First-principles data

monoclinic ZrSnPt2S2Se6 (Pm), superlattice with 1/1 periodicity | r2SCAN+D3(BJ) | formation energy -0.74 eV/atom